Simulation summary

* S6 Sb3 Sc1 in C2/m, #12: r2SCAN+rVV10 magnetic moment 0.00 Bohr magnetons per atom
* At5 Ga1 Mg1 in C2/m, #12: r2SCAN+rVV10 volume per atom 38.5 A^3/atom